Calculated properties

Calculations on the C-B pair (C<sub>N</sub>–B<sub>Al</sub>) in wurtzite aluminum nitride (P6<sub>3</sub>mc, #186) (charge 0, spin 1/2, about C1 symmetry, nucleus: B with 1 C at 1.65 Å and 3 N at 1.66 to 1.69 Å, part of the defect, 1.65 Å from the atom with the most spin) with r2SCAN on HSE06 geometries yield a quadrupole coupling eQVzz/h of ¹¹B of -1.15 MHz and a net spin on the atom (in its Voronoi cell) of -0.012 electrons.
Calculations on the C-Be pair (C<sub>B</sub>–Be<sub>B</sub>) in hexagonal boron nitride (at the measured lattice, charge -1, spin 1/2, about Cs symmetry, nucleus: B with 3 N at 1.44 to 1.45 Å, 2.47 Å from the atom with the most spin) with r2SCAN on HSE06 geometries yield a quadrupole coupling eQVzz/h of ¹¹B of 3.45 MHz and a net spin on the atom (in its Voronoi cell) of 0.041 electrons.
Calculations on B on Si's site next to Y on Hf's site in HfSiO4 (I41/amd) (charge -1, spin 1/2, about Cs symmetry, nucleus: B with 4 O at 1.46 to 1.49 Å, part of the defect, 1.48 Å from the atom with the most spin) with hybrid DFT (HSE06) yield a quadrupole coupling eQVzz/h of ¹¹B of 0.78 MHz, a field-gradient asymmetry η of 0.02, a net spin on the atom (in its Voronoi cell) of -0.014 electrons, a net s spin on the atom (in its PAW sphere) of -0.004 electrons and a net p spin on the atom (in its PAW sphere) of -0.010 electrons.
Calculations on the B-Al pair (B<sub>C</sub>–Al<sub>Si</sub>) in 3C-silicon carbide (F-43m, #216) (3C polytype, charge -1, spin 1/2, about C3v symmetry, nucleus: B with 3 Si at 1.91 Å and 1 Al at 2.13 Å, part of the defect and with the most spin) with hybrid DFT (HSE06) yield a quadrupole coupling eQVzz/h of ¹¹B of 2.35 MHz, a field-gradient asymmetry η of 0.00, a net spin on the atom (in its Voronoi cell) of 0.476 electrons, a net s spin on the atom (in its PAW sphere) of 0.015 electrons and a net p spin on the atom (in its PAW sphere) of 0.253 electrons.